Calculated properties

crystal	space group	theory	result
C16H15N3O3S	P-1	r2SCAN+rVV10	hole effective mass at 20° from the c axis 1.1 m_0; effective hole mass 25° away from the [1−10] direction 4.0 m_0; hole effective mass at 9° from the a* axis 19 m_0
Cd2KRb2Cl7	I4/mmm	r2SCAN+rVV10	mh (∥ ab) 1.3 m_0; mh* along c 36 m_0
C14H11Br2N	P2_1	r2SCAN+rVV10	effective mass of holes at 2° to the a-axis 4.7 m_0; hole effective mass along b 7.8 m_0; mh at 2° to the (001) plane normal 25 m_0
TiCr2O4	I4_1/amd	r2SCAN+U	mh (∥ ab) 9.8 m_0; mh* along c 1.9 m_0
VK3S4	Pnma	r2SCAN+rVV10	hole effective mass along b 1.8 m_0; mh* (∥ a) 2.0 m_0; mh* along c 4.4 m_0
Ag2BaSiTe3Se	Cm	r2SCAN+rVV10	hole effective mass along b 0.29 m_0; mh at 18° to the (001) plane normal 0.35 m_0; effective mass of holes at 18° to the a-axis 0.57 m_0
Ti2ON2	P1	r2SCAN	effective hole mass 10° away from the [011] direction 0.75 m_0; effective hole mass 15° away from the [101] direction 2.1 m_0; effective hole mass 11° away from the [110] direction 3.9 m_0
Cu2IBr	I-42d	r2SCAN+rVV10	mh (∥ ab) 1.1 m_0; mh* along c 1.1 m_0
SnMnTl2F6	R-3	r2SCAN+U	mh (∥ ab) 1.8 m_0; mh* along c 2.1 m_0
NpCeK2N4	P2/m	r2SCAN	effective mass of holes at 14° to the a-axis 1.5 m_0; hole effective mass along b 4.4 m_0; mh at 14° to the (001) plane normal 7.0 m_0
Sr3MgRu2O9	P21/c	r2SCAN	hole effective mass along b 3.0 m_0; mh* along c 3.7 m_0; mh* (∥ a) 9.0 m_0
YAg2NaCl6	R3	r2SCAN+rVV10	mh (∥ ab) 2.9 m_0; mh* along c 1.8 m_0